Simulation summary

* Sn2GeSeTe2 in P3m1, Bi substituting for Se (next to 6 Sn), 1 in 6: DFT-r2SCAN lattice constant a 4.294 Å, lattice constant c 22.49 Å, average of the 6 shortest interatomic distances from the doping site 3.145 Å, atomic volume change ΔΩ/Ω_0 0.830 %
* Rh6CaAs4 in No. 187, germanium at the arsenic position (9-fold site), 1 in 12: DFT-r2SCAN lattice constant a 7.227 Å, lattice constant c 3.769 Å, average of the 9 shortest interatomic distances from the doping site 2.527 Å, atomic volume change ΔΩ/Ω_0 -0.127 %
* ScY2N3 in No. 36: DFT-r2SCAN lattice constant a 11.75 Å, length of lattice vector b 6.734 Å, lattice constant c 4.828 Å
* Pd9Te17N in No. 160: DFT-r2SCAN lattice constant a 12.01 Å, lattice constant c 15.86 Å
* Ruddlesden-Popper ZrBa2O4, tantalum at the zirconium position, 1 in 5: DFT-r2SCAN lattice constant a 4.189 Å, lattice constant c 13.40 Å, average of the 6 shortest interatomic distances from the doping site 2.021 Å, atomic volume change ΔΩ/Ω_0 -0.875 %
* La2SbSe in No. 166: DFT-r2SCAN lattice constant a 4.497 Å, lattice constant c 21.82 Å, crystal density 6.239 g/cm³, mean distance to the closest neighbouring atom 3.151 Å, smallest interatomic separation 3.131 Å
* Ni7GaAs2 in I4/mmm, Si substituting for As, 1 in 10: DFT-r2SCAN lattice constant a 3.643 Å, lattice constant c 18.46 Å, average of the 8 shortest interatomic distances from the doping site 2.285 Å, atomic volume change ΔΩ/Ω_0 -0.504 %
* MgAg2Sn in P4/mmm: DFT-r2SCAN lattice constant a 4.287 Å, lattice constant c 4.217 Å